Computed values

| compound | symmetry | method | remark | top optical phonon [cm⁻¹] |
|---|---|---|---|---|
| YCu4Zn2 | I4/mmm | PBEsol | without LO-TO splitting | 278 |